First-principles data

With r²SCAN, we obtain for Ag at the Σ3 (112)[11̄0] coherent twin boundary in bcc W (substitutional solute on the W site, 1.36 atoms nm⁻²) a nearest-neighbor Ag-W distance (shortest) of 2.71 angstrom, an Ag solute Bader net charge of -0.54 e and an expansion normal to the boundary relative to the clean boundary of 0.00 angstrom.